First-principles data

HgMnSe2 in R3m, rhombohedral; r2SCAN meta-GGA (remark: not the ground state; doubtful); electronic DOS in a window of about ±0.2 eV centered on the Fermi energy 0.009 states/eV per atom